First-principles data

Al3PAs2 in P3m1, neutral As vacancy (site 2 of 2), 54-atom cell by r²SCAN (remark: doubtful: the moment doesn't fit the electron count, so bands are partly filled on this k-mesh) => total spin magnetic moment of the cell 0.750 μ_B, highest spin magnetic moment among all atomic sites 0.071 μ_B
rhombohedral BiAlO3 in R3c, #161, neutral aluminum vacancy, supercell size: 40 atoms by GGA-PBEsol (remark: doubtful) => total spin magnetic moment of the cell 0.404 μ_B, highest spin magnetic moment among all atomic sites 0.021 μ_B
Zr2HfSiO8 in Cmmm, V substituting for Hf, 1 in 4 by vdW-DF-C09 => total spin magnetic moment of the cell 1 μ_B, highest spin magnetic moment among all atomic sites 1.001 μ_B
Sc3AlN4 in Pm-3m, neutral O interstitial, 32-atom cell by GGA-PBEsol (remark: doubtful: the moment doesn't fit the electron count, so bands are partly filled on this k-mesh) => total spin magnetic moment of the cell 1.785 μ_B, highest spin magnetic moment among all atomic sites 0.325 μ_B
LiOH in P4/nmm, Pd substituting for Li, under -1% of biaxial strain in the (001) plane, 1 in 8 by PBE+D3(BJ) => total spin magnetic moment of the cell 1 μ_B, highest spin magnetic moment among all atomic sites 0.674 μ_B
Ruddlesden-Popper Sr2TiO4 in I4/mmm, Bi substituting for Ti, 1 in 5 by GGA-PBEsol => total spin magnetic moment of the cell 0.999 μ_B, highest spin magnetic moment among all atomic sites 0.209 μ_B
orthorhombic TaNbO5 in Immm, #71, hafnium atom occupying a niobium lattice site, 1 out of 4 by r²SCAN (remark: doubtful: the cell isn't fully relaxed) => total spin magnetic moment of the cell 0.079 μ_B, highest spin magnetic moment among all atomic sites 0.055 μ_B
calcite-type InBO3 in R-3c, neutral B vacancy, 40-atom cell by r²SCAN => total spin magnetic moment of the cell 3 μ_B
rhombohedral YInScAlO6 in R3, #146, zinc atom occupying an aluminum lattice site, 1 out of 4 by GGA-PBEsol => total spin magnetic moment of the cell 1 μ_B, highest spin magnetic moment among all atomic sites 0.127 μ_B
trigonal GeSi11 in P3m1, #156, neutral hydrogen in an interstitial position, supercell size: 48 atoms by GGA-PBEsol (remark: doubtful: the moment doesn't fit the electron count, so bands are partly filled on this k-mesh) => total spin magnetic moment of the cell 0.556 μ_B, highest spin magnetic moment among all atomic sites 0.056 μ_B
ZrGeO4 in P4/nbm, In substituting for Ge, 1 in 4 by GGA-PBE => total spin magnetic moment of the cell 1 μ_B, highest spin magnetic moment among all atomic sites 0.100 μ_B
monoclinic chromium(II,III) fluoride in C2/c, #15, neutral copper in an interstitial position, supercell size: 28 atoms by r²SCAN => total spin magnetic moment of the cell 29 μ_B, highest spin magnetic moment among all atomic sites 3.067 μ_B
Ge4SSe3 in Pm, Al substituting for Ge (site 1 of 4), 12.5% Al by mBJ (remark: doubtful) => total spin magnetic moment of the cell 0.001 μ_B, highest spin magnetic moment among all atomic sites 0.000 μ_B
MoSSe, chlorine atom occupying a selenium lattice site in a sheet, Cl doping level: 25% by TPSS (remark: doubtful) => total spin magnetic moment of the cell 0.427 μ_B, highest spin magnetic moment among all atomic sites 0.140 μ_B
InGaAlP3 in P3m1, Cd substituting for In, 1 in 4 by GGA-PBE (remark: doubtful: the moment doesn't fit the electron count, so bands are partly filled on this k-mesh) => total spin magnetic moment of the cell 0.552 μ_B, highest spin magnetic moment among all atomic sites 0.069 μ_B
monoclinic W2Mo2SSe7 in Cm, #8, vanadium atom occupying a molybdenum lattice site (site 2 of 2), V doping level: 25% by r2SCAN+D3(BJ) (remark: doubtful: the moment doesn't fit the electron count, so bands are partly filled on this k-mesh) => total spin magnetic moment of the cell 0.691 μ_B, highest spin magnetic moment among all atomic sites 0.409 μ_B
tetragonal barium peroxide, lutetium atom occupying a barium lattice site, 1 out of 8 by vdW-DF2 => total spin magnetic moment of the cell 1 μ_B, highest spin magnetic moment among all atomic sites 0.518 μ_B
rhombohedral NaSbTe2 in R-3m, #166, neutral copper in an interstitial position, supercell size: 28 atoms by r²SCAN (remark: doubtful) => total spin magnetic moment of the cell 0.485 μ_B, highest spin magnetic moment among all atomic sites 0.038 μ_B
Pb2ZnO3 in P4mm, In substituting for Pb (site 3 of 4), 25% In by DFT-LDA => total spin magnetic moment of the cell 0.952 μ_B, highest spin magnetic moment among all atomic sites 0.167 μ_B
orthorhombic WVO4 in Cmmm, #65, nitrogen atom occupying an oxygen lattice site (next to 2 V and 1 W), 1 out of 16 by HSE (remark: not the ground state) => total spin magnetic moment of the cell 7.431 μ_B, highest spin magnetic moment among all atomic sites 1.442 μ_B
monoclinic InGa4Sb5 in Cm, #8, neutral hydrogen in an interstitial position, supercell size: 30 atoms by PBE+D3(BJ) (remark: doubtful) => total spin magnetic moment of the cell 0.387 μ_B, highest spin magnetic moment among all atomic sites 0.160 μ_B
trigonal GaAlN2 in P3m1, #156, neutral aluminum vacancy, supercell size: 36 atoms by GGA-PBEsol (remark: doubtful) => total spin magnetic moment of the cell 2.998 μ_B
orthorhombic InGaN2 in Pmc21, #26, neutral gallium vacancy, supercell size: 32 atoms by GGA-PBEsol => total spin magnetic moment of the cell 2.998 μ_B, highest spin magnetic moment among all atomic sites 0.441 μ_B
trigonal WMoSe3Te in P3m1, #156, niobium atom occupying a tungsten lattice site, 1 out of 4 by PBE+D3(BJ) (remark: doubtful: the moment doesn't fit the electron count, so bands are partly filled on this k-mesh) => total spin magnetic moment of the cell 0.513 μ_B, highest spin magnetic moment among all atomic sites 0.071 μ_B
trigonal Mo2SSeTe2 in P3m1, #156, neutral molybdenum-on-tellurium antisite defect (site 1 of 2), supercell size: 24 atoms by GGA-PBE => total spin magnetic moment of the cell 2 μ_B, highest spin magnetic moment among all atomic sites 1.271 μ_B
YN in P63/mmc, C substituting for N, 1 in 24 by r2SCAN+rVV10 => total spin magnetic moment of the cell 1 μ_B, highest spin magnetic moment among all atomic sites 0.541 μ_B
trigonal BaSr2Ti3O9 in P-3m1, #164, ruthenium atom occupying a titanium lattice site (site 2 of 2), 1 out of 6 by GGA-PBE (remark: doubtful: the moment doesn't fit the electron count, so bands are partly filled on this k-mesh) => total spin magnetic moment of the cell 0.500 μ_B, highest spin magnetic moment among all atomic sites 0.347 μ_B
VNbC2 in P-6m2, neutral Nb-on-V antisite, 36-atom cell by r²SCAN (remark: doubtful) => total spin magnetic moment of the cell 9.082 μ_B
orthorhombic MgZnSiO4 in Imma, #74, indium atom occupying a silicon lattice site, 1 out of 8 by GGA-PBEsol (remark: doubtful) => total spin magnetic moment of the cell 0.156 μ_B, highest spin magnetic moment among all atomic sites 0.007 μ_B
Mg2ZnCd3O6 in Cm, Ni substituting for Cd (site 2 of 3), 1 in 6 by DFT-LDA => total spin magnetic moment of the cell 2.041 μ_B, highest spin magnetic moment among all atomic sites 1.475 μ_B
trigonal Cd6S5Te in P3m1, #156, lithium atom occupying a cadmium lattice site (site 4 of 6), Li doping level: 16.7% by DFT-LDA (remark: doubtful) => total spin magnetic moment of the cell 0.001 μ_B, highest spin magnetic moment among all atomic sites 0.001 μ_B
orthorhombic Al5P2As2Sb in Imm2, #44, tin atom occupying a phosphorus lattice site (site 1 of 2), 1 out of 6 by mBJ (remark: doubtful: the moment doesn't fit the electron count, so bands are partly filled on this k-mesh) => total spin magnetic moment of the cell 0.847 μ_B, highest spin magnetic moment among all atomic sites 0.143 μ_B